Computed values

Task: estimate the r²SCAN+rVV10 result for Nb5Se2 [I4/mmm, #139].
Answer: E_exf (no vdW term) 8.1 meV/Å²

Task: estimate the r²SCAN, against HSE06's band edges result for a W-on-vanadium substitution in gallium vanadate [I-4, #82].
Answer: donor ionization energy ΔED from the conduction band edge 1.13 eV and energy separation between the deepest defect level and the nearest band edge 1.13 eV

Task: estimate the r2SCAN result for La7TmNb24O72 [Cm] (no spin).
Answer: enthalpy of formation -3.11 eV atom⁻¹

Q: What does the study of adsorption in HSE06+D4 (starting from r²SCAN's structures) give for Nb3Ge2(211) [P4/mbm, #127]?
A: The E_ads(H) from HSE06+D4 is -1.32 eV, the E_ads(N) from HSE06+D4 is -2.46 eV and the HSE06-D4 adsorption energy of H relative to that of N is 1.13 eV.

Q: What does r2SCAN give for La2RhAu(100) [P2_1/m, #11]?
A: The work function Φ is 2.62 eV.

Task: estimate the r2SCAN result for AuTi5N4(10-17) [P6_3/mmc, #194].
Answer: surface energy γ 2.10 J/m²

Q: What does r²SCAN+rVV10 give for cobalt(II) perchlorate [R-3, #148]?
A: The enthalpy of formation is -0.20 eV atom⁻¹.

Task: estimate the r²SCAN+rVV10 result for Ag2PbHgTeSe3 [Cm, #8].
Answer: enthalpy of formation -0.15 eV atom⁻¹

Q: What does r2SCAN give for Nb2CP(10-10) [P6_3/mmc, #194]?
A: The work function Φ is 4.34 eV.

Q: What does HSE06 give for K2Cd3SnP4 [Cm, #8]?
A: The enthalpy of formation is -0.33 eV atom⁻¹.

Task: estimate the HSE06+D3 result for BiInSe3 [R3m, #160].
Answer: atomic volume 25.6 A^3/atom

Task: estimate the r²SCAN+rVV10 result for copper magnesium tin sulfide [I-42m, #121].
Answer: computed minimum vertical gap between the valence and conduction bands 0.63 eV
Measurements on Cu2MgSnS4 (I-42m) find a band gap of 1.6 eV.

Q: What does r²SCAN+rVV10 give for the (11-22) surface of TlCuTe [P-6m2]?
A: The surface energy γ is 0.45 J/m².

Task: estimate the DD-r²SCANH with spin-orbit coupling result for KLi2PSe4 [I-42m, #121].
Answer: computed band gap 2.97 eV

Task: estimate the r2SCAN result for La4PdCu3 [Pm, #6].
Answer: atomic volume 25.0 A^3/atom

Q: What does r²SCAN+rVV10 give for KZnBi [P-6m2, #187]?
A: The enthalpy of formation is -0.35 eV atom⁻¹.

Task: estimate the r²SCAN+U result for Tl2Mn3F8 [Cmmm, #65].
Answer: shear modulus 25 GPa and Young's modulus (Y) 67 GPa

Q: What does r2SCAN give for LiY12Co6 [Im-3, #204] (remark: the magnetic order is undecided)?
A: The total magnetic moment per atom is 0.01 Bohr magnetons per atom.

Task: estimate the HSE06 result for BeSnAsP [Cc].
Answer: computed band gap 1.37 eV

Q: What does r2SCAN give for Mg2Rh3Ga(131) [Cmmm, #65]?
A: The surface energy γ is 1.78 J/m².

Q: What does r2SCAN give for Li2AuGa [F-43m, #216]?
A: The computed band gap is 0.00 eV.

Task: estimate the r2SCAN result for 211 MAX phase Zr2AlC.
Answer: shear modulus 98 GPa and Young's modulus (Y) 235 GPa

Q: What does HSE06 give for Cu2HgSiTe2Se2 [C2, #5]?
A: The total magnetic moment per atom is 0.00 Bohr magnetons per atom.

Task: estimate the r2SCAN result for a neutral O monovacancy in LaCrAsO [P4/nmm, #129].
Answer: change in net magnetic moment per vacancy 0.00 μB